| compound | space group | case | theory | remark | result |
|---|---|---|---|---|---|
| nickel monosilicide | Pnma, No. 62 | niobium atoms randomly occupying nickel lattice sites, c = 6.2/100 per lattice site, or 12% relative to Ni sites only, static ions, directional average | LDA + Kubo-Greenwood on PBEsol geometries | a cell changed shape, which a film might not allow; not fully relaxed | residual resistivity ρ0 171 micro-ohm cm; residual resistivity per unit defect concentration 27 μΩ cm per % of sites |
| α-cristobalite SiO2(101) at a hydroxyl coverage of 4.9 nm⁻² (one OH per silanol Si) | - | reaction B-O-H* + GaMe3 → B-O-GaMe2* + CH4 (next cycle's ligand exchange; following O-H* + BCl3 → O-BCl2* + HCl and then O-BCl2* + H2O → O-BCl(OH)* + HCl and then O-BCl(OH)* + H2O → O-B(OH)2* + HCl; the grafted B is bonded to one O of the surface), 1.63 nm² supercell | transition-state theory on r²SCAN+rVV10 | this method missed its lab check on barriers | base-10 log of the elementary-step rate constant, in s⁻¹, from the adsorbed initial state at 300 °C 5.3; base-10 log of the elementary-step rate constant, in s⁻¹, from the adsorbed initial state at 400 °C 6.4 |